Simulation summary

Formula	System	Method	Remark	Result
α-cristobalite SiO2(101) with 4.9 single silanols per nm²	O atom (in C3H7AlO; bonded to C and Al; accepting an H bond from O) of the adsorbed product of the step O-AlMe(OiPr)* + H → O-Al(OiPr)* + CH4 (earlier: AlMe2(OiPr) monomer binds at O-H and loses Me as CH4), coverage 0.61 per nm²	HSE06 ΔSCF on r2SCAN+rVV10 geometries	its lab check passed, but had no case like this; the product may have lower forms	core-level O 1s binding energy (from the vacuum level of the adsorbate-free surface, calibrated to one measured line) 536.73 eV; core-level O 1s binding-energy shift (relative to the substrate's own line) -1.22 eV
low-density a-InGaZnO$_{4}$ (ρ = 5.24 g/cm³)	O atom (bonded to 1 Ga and 2 Zn; 3.16 Å from the defect) at interstitial H (charge -1; as H on metal; nearest metals In at 1.9 Å, In at 2.1 Å, Ga at 3.1 Å, Ga at 3.1 Å and Zn at 3.4 Å)	r2SCAN	such values missed their lab check; a learned potential made the glass; usually not the lowest form at this charge	quadrupole coupling C_Q of ¹⁷O 4.63 MHz; field-gradient asymmetry η 0.60
bare Ru(0001)	reaction Ru(C6H6)(chd) → C12H13Ru* + H* (by C-H scission; Ru(C6H6)(chd) = (benzene)(1,3-cyclohexadiene)ruthenium) at a full inhibitor layer of aniline (bound by aniline → C6H6N* + ½ H2; 1.9 per nm²), 1.57 nm² cell, gas at 10 Pa	transition-state theory on optB88-vdW//r2SCAN+rVV10	not checked against measurements; a spectator ligand has slipped on or left its metal; an unconfirmed saddle; assumes that the H is carried off; the top may be a constrained point on the way into the layer; with estimated vibrations	log10 of the net rate per site in s⁻¹, ignoring competing reactions (150 °C) 1.6; log10 of the net rate per site in s⁻¹, ignoring competing reactions (250 °C) 1.0; log10 of the net rate per site in s⁻¹, ignoring competing reactions (350 °C) 0.7
Si(100)-(2×1):H with one H on each dimer atom	etch step (*Si)2(*SiH)Si(OH) + H2O(g) + NH3(g) → (*Si)2Si(OH)2 + *SiH2 + NH3(g) (H2O breaking the Si-Si dimer bond, with NH3 as the proton's relay), 1.18 nm^2 surface supercell	rev-vdW-DF2//r2SCAN+rVV10	not checked against measurements	co-adsorption energy of both molecules before reaction (negative if bound) -0.90 eV; reaction energy (from the separated reactants to the separated products) -0.99 eV; reaction energy (from the separated reactants to the adsorbed products, before desorption) -1.56 eV; desorption energy of the gaseous product 0.57 eV